Calculated properties

Crystal & Space group & System & Theory & Remark & Result \\
\hline
N,N'-di-tert-butylacetamidine adsorbed on bare Cu(111) & - & molecularly adsorbed at 0.67 per nm² & rev-vdW-DF2 & the same calculation in r2SCAN+rVV10 missed its lab check & adsorption energy (negative if bound) -0.76 eV \\
magnesia & Fm$\bar{3}$m & B at the Mg position (B$_{Mg}$), off-centre B configuration, q = +1, n$_{def}$ = 1 × 10^20 cm^-3, phonon–electron scattering omitted & r2SCAN + T-matrix and Boltzmann transport & this method missed its lab check on dopants that give free carriers; the defect's scattering is probably a little low & lattice thermal conductivity at 300 K (with only the defect's force-constant change) 39.6 W/(m K) \\